Simulation summary

formula & space group & case & method & result \\
\hline
GeSb$_{2}$SeTe$_{3}$ & - & sheet, +3% in-plane biaxial strain & DFT-PBEsol & calculated band gap 0.00 eV \\
Rb2CaH2Cl2 & P4/mmm & - & DFT-HSE06 & calculated band gap 4.94 eV \\
trigonal PbSi$_{3}$C$_{3}$Sn & P3m1 & -1.6% biaxial strain parallel to (0001) & rev-vdW-DF2 & volume 14.8 Å³ per atom \\
orthorhombic ZrTi$_{3}$O$_{8}$ & C222 & +1.6% biaxial strain parallel to (010) & DFT-r2SCAN & calculated minimum vertical band gap 2.511 eV \\